Computed values

| Compound | Symmetry | System | Functional | Remark | Total spin population on the Ge atoms [electrons] | Total spin population on the Pd atoms [electrons] | Total spin population on the Si atoms [electrons] |
|---|---|---|---|---|---|---|---|
| zinc-blende SiGe | F-43m | Pd on Si's site, an ordered alloy, charge -1, spin 1/2, about C1 symmetry | DD-PBE0 on HSE06 geometries | not the lowest state that a search found; the ground state is unsure; sensitive to the k-mesh | 0.49 | 0.21 | 0.30 |